Simulation summary

clean Ru(0001), reaction Ru(EtCp)(dmpd) → C14H19Ru* + H* (by C-H scission; Ru(EtCp)(dmpd) = (2,4-dimethylpentadienyl)(ethylcyclopentadienyl)ruthenium) at a full inhibitor layer of (dimethylamino)trimethylsilane (bound by SiMe3(NMe2) → SiC5H14N* + ½ H2; 1.9 per nm²), less one molecule per cell,, surface cell area 1.57 nm²
functional: r2SCAN+rVV10
remark: an unconfirmed saddle
d(C–H) of the reacting pair at the TS: 1.51 Å
d(H–Ru) of the reacting pair at the TS: 1.66 Å
d(C–Ru) of the reacting pair at the TS: 2.07 Å

clean W(110), reaction HfCp(NMe2)3 → C11H22HfN3* + H* (by C-H scission; HfCp(NMe2)3 = (cyclopentadienyl)tris(dimethylamido)hafnium) at a full inhibitor layer of 3-hexyne (bound by hexyne → C6H9* + ½ H2; 3.4 per nm²), less one molecule per cell,, surface cell area 1.48 nm²
functional: r2SCAN+rVV10
d(C–H) of the reacting pair at the TS: 1.64 Å
d(H–W) of the reacting pair at the TS: 1.86 Å
d(C–W) of the reacting pair at the TS: 2.35 Å

clean Cu(111), reaction Ru(EtCp)2 → C14H17Ru* + H* (by C-H scission; Ru(EtCp)2 = bis(ethylcyclopentadienyl)ruthenium) at a full inhibitor layer of 3-hexyne (bound by hexyne → C6H9* + ½ H2; 2.7 per nm²), surface cell area 1.48 nm²
functional: r2SCAN+rVV10
remark: an unconfirmed saddle; the inhibitors move aside, over an unknown barrier
d(C–H) of the reacting pair at the TS: 1.76 Å
d(H–Cu) of the reacting pair at the TS: 1.59 Å
d(C–Cu) of the reacting pair at the TS: 2.17 Å

clean Mo(110), reaction Mo(PhEt)2 → C16H19Mo* + H* (by C-H scission; Mo(PhEt)2 = bis(ethylbenzene)molybdenum) at a full inhibitor layer of ethanol (bound by EtOH → C2H5O* + ½ H2; 5.9 per nm²), surface cell area 1.54 nm²
functional: r2SCAN+rVV10
remark: an unconfirmed saddle
d(C–H) of the reacting pair at the TS: 1.46 Å
d(H–Mo) of the reacting pair at the TS: 2.05 Å
d(C–Mo) of the reacting pair at the TS: 2.49 Å